Calculations on a short-circuited TiN(111)/Hf₀.₅Zr₀.₅O₂(001)/TiN(111) capacitor with a polar Pca2_1 film and N-terminated electrodes (8 cation planes thick, ordered alloy, rock-salt TiN strained to fit the film, abrupt single-domain model, polarization counted from cubic fluorite, with 1 O removed for each outermost cation at its top interface, at the top electrode) with RPBE on r2SCAN+rVV10 geometries (remark: the same calculation in r2SCAN+rVV10 missed its lab check; an electrode reconstructed; includes any change in the interface's bonding) yield a change in the electron barrier on polarization switching (pointing away from the electrode minus toward it) of 1.54 eV.
With PBEsol on r2SCAN+rVV10 geometries, we obtain for (111)-oriented polar orthorhombic HfO₂ (space group Pca2_1) between short-circuited (0001)-oriented ruthenium electrodes (6 cation planes thick, hcp Ru strained to fit the film, abrupt single-domain model, polarization counted from cubic fluorite, with 1 O added for each outermost cation at its top interface, at the bottom electrode) (remark: the same calculation in r2SCAN+rVV10 missed its lab check; includes any change in the interface's bonding) a change in the electron barrier on polarization switching (pointing away from the electrode minus toward it) of -0.15 eV.
With PBEsol on r2SCAN+rVV10 geometries, we obtain for (001)-oriented polar orthorhombic Hf₀.₅Zr₀.₅O₂ (space group Pca2_1) between short-circuited (110)-oriented tungsten electrodes (8 cation planes thick, ordered alloy, bcc W strained to fit the film, abrupt single-domain model, polarization counted from cubic fluorite, with Nb in place of the metal of the electrode's first plane at its top interface, at the bottom electrode) (remark: the same calculation in r2SCAN+rVV10 missed its lab check; includes any change in the interface's bonding) a change in the electron barrier on polarization switching (pointing away from the electrode minus toward it) of -0.54 eV.
Calculations on (111)-oriented polar orthorhombic Hf₀.₅Zr₀.₅O₂ (space group Pca2_1) between short-circuited (0001)-oriented ruthenium electrodes (6 cation planes thick, ordered alloy, hcp Ru strained to fit the film, abrupt single-domain model, polarization counted from cubic fluorite, with W in place of the metal of the electrode's first plane at its top interface, at the bottom electrode) with r2SCAN+rVV10 (remark: this method missed its lab check; includes any change in the interface's bonding) yield a change in the electron barrier on polarization switching (pointing away from the electrode minus toward it) of -0.30 eV and an effective screening length of -0.042 Å.